Simulation summary

With r²SCAN, we obtain for an O atom (bonded to 1 In, 2 Ga and 1 Zn; 2.59 Å from the defect) at interstitial H (charge -1; as H on metal; nearest metals Zn at 1.6 Å, Zn at 1.7 Å, In at 3.2 Å, In at 3.2 Å and Ga at 3.3 Å) in amorphous InGaZnO4 (remark: such values missed their lab check; a learned potential made the glass; usually not the lowest form at this charge) a ¹⁷O C_Q of -1.87 MHz and an EFG asymmetry parameter η of 0.81.